When SrFeF4 (C2/c) is calculated with r2SCAN+U, the hole effective density of states (Nv) at 300 K is 2.2e+21 cm⁻³, the ΔE to next VB (same spin) is 0.00 eV and the depth of the opposite-spin valence-band top below the VBM is 1.88 eV.
We ran r2SCAN on NaMn2Cr3S8 (R3m) and found that its hole effective density of states (Nv) at 300 K is 1.2e+19 cm⁻³, its ΔE to next VB (same spin) is 0.01 eV and its depth of the opposite-spin valence-band top below the VBM is 0.41 eV.
When WP2O7 (P2_1) is calculated with r2SCAN+U, the hole effective density of states (Nv) at 300 K is 4.9e+20 cm⁻³, the ΔE to next VB (same spin) is 0.00 eV and the depth of the opposite-spin valence-band top below the VBM is 2.11 eV.
When RbGe2VCl8 (P-1) is calculated with r2SCAN+U+rVV10, the hole effective density of states (Nv) at 300 K is 9.1e+19 cm⁻³, the ΔE to next VB (same spin) is 0.16 eV and the depth of the opposite-spin valence-band top below the VBM is 0.44 eV.